First-principles data

Formula; Space group; Case; Theory; Result
CsFeS2O8; P-3, no. 147; -; r2SCAN+U; O vacancy formation energy E_vac at the surface 2.81 eV
(001)-oriented Au5Ag surface; C2/m, no. 12; -; r²SCAN; E_surf 0.90 J/m^2
ZrAsSe; P4/nmm, no. 129; V_Se×; r2SCAN+rVV10; vacancy-induced change in total magnetic moment 0.00 μ_B
AgCo2La2; Cmmm, no. 65; -; r²SCAN; "modulus of elasticity in shear 20 GPa; Young's modulus of elasticity 54 GPa"
CaIrGe3; I4mm; -; r²SCAN; "modulus of elasticity in shear 38 GPa; Young's modulus of elasticity 101 GPa"
Sr4Al6O12S; I-43m; -; r²SCAN; volume per atom 17.3 Å³/atom
Gd3Zn11; Immm; (031) surface; r²SCAN; E_surf 1.30 J/m^2
Zn2SrO3; Pmn21, no. 31; -; r²SCAN; "ρ 5.35 g/cm3; formation energy ΔEcp relative to the most competing phases 77 meV/atom; atomization energy per atom 4.23 eV/atom"
(010)-oriented SnGeO4 surface; Cmmm, no. 65; -; r²SCAN; E_surf 1.35 J/m^2
columbite Nb2CaO6; -; -; r2SCAN+U, scaled to measurement; r2SCAN+U-derived photon energy of Mn(II) emission 1.95 eV
Ni7CoSi8; P-1, no. 2; B_i; r²SCAN; "change in cell volume induced by one extra boron atom 4.6 Å³; ΔM_tot of the cell on adding one B atom 0.00 μ_B"
LuVO3; Pnma; -; r2SCAN+U; bulk modulus K 204 GPa